Computed values

crystal & space group & case & functional & remark & result \\
\hline
SnSrLi₂Te₂Se₂ & Fmm2, orthorhombic & - & r2SCAN & - & calculated smallest direct gap 1.443 eV \\
ZnCd₃Se₃Te & Pm, monoclinic & -0.8% biaxial strain parallel to (010) & PET-MAD-S 1.6 (machine-learned potential) & - & lowest optical phonon at the zone centre (negative if imaginary) 34.48 cm⁻¹ \\
HgAg₂GeS₃Te & Cm, monoclinic & +3% biaxial strain parallel to (001) & SevenNet-0 (machine-learned potential) & without LO-TO splitting & highest zone-center phonon frequency 311 cm⁻¹ \\
ScLi₂BS₄ & I4̄, tetragonal & - & MACE-MPA-0+D3(BJ) (machine-learned potential) & - & lowest optical phonon at the zone centre (negative if imaginary) 99.44 cm⁻¹ \\
thallium tin triiodide & R3̄, rhombohedral & - & mTASK & - & calculated smallest direct gap 3.150 eV \\
Cd₂Sc & P6/mmm, hexagonal & - & LDA & - & elastic Debye temperature 288.1 K \\
NaBrCl₂ & R3̄m, rhombohedral & - & vdW-DF-cx & doubtful: the cell is unstable against strain in DFT & elastic constant C11 12.44 GPa; elastic constant C12 25.66 GPa; elastic constant C13 13.76 GPa; elastic constant C33 24.93 GPa; elastic constant C44 9.35 GPa \\
LiTlBr2 & Cmcm & - & r2SCAN+rVV10+SOC & - & formation energy -1.4 eV per atom \\
MgCsP & P4/nmm, tetragonal & - & HSE06 & - & calculated smallest direct gap 2.037 eV \\
GaInBSb₃ & Cm, monoclinic & - & r2SCAN & - & mean distance from the Sb site to its first shell of neighbours 2.486 Å \\
ZnCuPdLa & R3m, rhombohedral & - & r2SCAN & - & formation energy -0.5 eV per atom \\
Co₃Ru₃WTa & P4mm, tetragonal & - & r2SCAN & - & resistivity from phonons at 300 K (in the basal plane) 13.65 μΩ cm; resistivity from phonons at 300 K (along c) 22.32 μΩ cm; electron-phonon coupling constant λ 0.295; electrons' mean free path at 300 K 7.444 nm \\
MgZn2Se2Te & Cm & - & optB88-vdW+U & - & calculated band gap 0.5 eV \\
MnAu5 & P-62m & at 9 GPa & PBEsol & - & net magnetic moment 0.7 μB per atom \\
HfZrNb2Ge2 & I4mm & - & r2SCAN & - & lowest optical phonon at the zone centre (negative if imaginary) 102.6 cm⁻¹ \\
HfSeH2 & R3m & -2.25% biaxial strain in the (0001) plane & MACE-MPA-0 (machine-learned potential) & - & volume 11 Å³ per atom \\